| compound | space group | case | method | perpendicular strain ε_⊥ along the (110) normal [%] |
|---|---|---|---|---|
| In1 N4 Sc2 Y1 | I4̄m2, no. 119 | (110) biaxial strain, ε = +2.4% | DFT-PBE | -1.188 |
| rutile SnO₂ | - | (110) biaxial strain, ε = -1.2% | DFT-PBEsol | 0.469 |
| Al1 Cu1 | P4/mmm, no. 123 | (110) biaxial strain, ε = -1% | DFT-PBE | 0.518 |
| Sr2RuO2S2 | I4/mmm | -0.75% biaxial strain in the (110) plane | DFT-PBEsol | 0.279 |
| tetragonal PbVO₃ | - | (110) biaxial strain, ε = +1.6% | DFT-r2SCAN | -0.546 |
| ordered AlP₀.₆As₀.₄ | I4̄m2, no. 119 | (110) biaxial strain, ε = -1.5% | DFT-r2SCAN | 1.422 |
| Ca2 Cl7 Rb3 | I4/mmm, no. 139 | (110) biaxial strain, ε = +1% | DFT-PBEsol | -0.872 |
| Ba2 O6 Sn1 Ti1 | P4/mmm, no. 123 | (110) biaxial strain, ε = -2% | DFT-r2SCAN | 1.456 |
| Al1 Nb1 O6 Pb2 | P4/mmm, no. 123 | (110) biaxial strain, ε = +1.2% | DFT-PBEsol | -0.840 |
| Hf2 N1 | P4₂/mnm, no. 136 | (110) biaxial strain, ε = -2.4% | DFT-PBEsol | 1.459 |
| Hf1 O9 Sr3 Ti2 | P4/mmm, no. 123 | (110) biaxial strain, ε = +0.8% | DFT-r2SCAN | -0.510 |
| Ba1 Ca1 O6 Ti2 | P4/mmm, no. 123 | (110) biaxial strain, ε = -2.4% | DFT-PBE | 1.500 |
| SnSi2 | I-4m2 | +1.6% biaxial strain in the (110) plane | DFT-r2SCAN | -1.292 |
| ordered Hf₀.₇₅Zr₀.₂₅O₂ | P4̄m2, no. 115 | (110) biaxial strain, ε = -0.8% | DFT (LDA) | 0.337 |
| ordered PbS₀.₆Te₀.₄ | I4/mmm, no. 139 | (110) biaxial strain, ε = -0.75% | DFT (LDA) | 0.115 |
| Mn1 Se1 | I4̄m2, no. 119 | (110) biaxial strain, ε = +2% | DFT (LDA) | -3.111 |